First-principles data

- low quartz (silicon(IV) oxide), Cu interstitial defect neighboring a C-for-O substitution, charge +1, spin 1, about C1 symmetry, nucleus: Si with 3 O at 1.61 to 1.62 Å and 1 C at 1.79 Å, 1.79 Å from the atom with the most spin: PBEsol on HSE06 geometries (remark: the ground state is unsure) net spin on the atom (in its Voronoi cell) 0.036 electrons
- monoclinic HfO2 [P21/c], C on O's site next to N on O's site, charge +2, spin 1/2, on the O site with 3 Hf at a mean 2.08 Å and the O site with 3 Hf at a mean 2.08 Å, about C1 symmetry, nucleus: Hf with 6 O at 2.03 to 2.25 Å and 1 C at 2.38 Å, 2.38 Å from the atom with the most spin: HSE06 net spin on the atom (in its Voronoi cell) 0.047 electrons, net s spin on the atom (in its PAW sphere) 0.001 electrons, net p spin on the atom (in its PAW sphere) 0.003 electrons, net d spin on the atom (in its PAW sphere) 0.040 electrons
- 4H-SiC [P63mc], F on C's site, 4H polytype, charge +2, spin 1/2, on the quasi-cubic site of C, about Cs symmetry, nucleus: Si with 4 C at 1.87 to 1.89 Å, 3.08 Å from the atom with the most spin: PBEsol on HSE06 geometries (remark: this charge is never the stable one) net spin on the atom (in its Voronoi cell) 0.010 electrons
- elemental silicon, Co interstitial defect neighboring a substitutional Al impurity, charge 0, spin 1, about C3v symmetry, nucleus: Co with 1 Al at 2.42 Å and 9 Si at 2.47 to 2.77 Å, part of the defect and with the most spin: HSE06 net spin on the atom (in its Voronoi cell) 1.795 electrons, net s spin on the atom (in its PAW sphere) 0.008 electrons, net p spin on the atom (in its PAW sphere) 0.008 electrons, net d spin on the atom (in its PAW sphere) 1.788 electrons
- zinc-blende SiGe [F-43m], Si interstitial, an ordered alloy, charge +1, spin 1/2, about C1 symmetry, nucleus: Ge with 5 Si at 2.39 to 2.76 Å and 2 Ge at 2.49 to 2.77 Å, part of the defect, 2.39 Å from the atom with the most spin: DD-PBE0 on HSE06 geometries (remark: this charge is never the stable one; sensitive to the k-mesh) net spin on the atom (in its Voronoi cell) 0.057 electrons
- β-trisilicon tetranitride, C-for-Si substitution neighboring a C-for-N substitution, charge 0, spin 1/2, on the N site with 3 Si at a mean 1.73 Å, about Cs symmetry, nucleus: Si with 4 N at 1.72 to 1.77 Å, 4.03 Å from the atom with the most spin, mean of 2 alike: r²SCAN on HSE06 geometries net spin on the atom (in its Voronoi cell) 0.003 electrons
- hafnon (hafnium(IV) silicate), B-for-Si substitution, charge 0, spin 1/2, about Cs symmetry, nucleus: Hf with 8 O at 2.11 to 2.33 Å, 3.94 Å from the atom with the most spin: HSE06 net spin on the atom (in its Voronoi cell) 0.000 electrons
- orthorhombic disilicon dinitride oxide [Cmc21], O vacancy defect neighboring an O vacancy defect, charge -1, spin 1/2, about Cs symmetry, nucleus: Si with 3 N at 1.76 to 1.80 Å and 1 Si at 2.44 Å, 2.85 Å from the atom with the most spin, mean of 2 alike: PBEsol on HSE06 geometries net spin on the atom (in its Voronoi cell) 0.147 electrons